Compound & Case & Theory & Remark & Molecular adsorption energy (negative if bound) [eV] \\
\hline
clean (111) facet of Pt & tetrakis(dimethylamido)hafnium adsorbed on a full inhibitor layer of butylphosphonic acid (bound by BuPO3H2 → PC4H10O3* + ½ H2; 4.8 per nm²), less one molecule per cell,, 1.67 nm² periodic slab model & optB88-vdW//r2SCAN+rVV10 & not checked against measurements; the reference layer relaxed to a lower form & -1.52 \\